[r²SCAN] tetragonal P42/nmc ZrO2 with Ge substituting 25% of the cations, stress-free, one quasi-random Zr24Ge8O64 cell (remark: the same calculation in r2SCAN+rVV10 missed its lab check; the tetragonal cell is distorted, and is tetragonal only on average): mean static relative permittivity at constant strain = 30.3, lowest eigenvalue of the clamped static dielectric tensor = 18.0, intermediate principal value of the clamped static dielectric tensor = 35.5, maximum principal value of the clamped static dielectric tensor (constant strain) = 37.4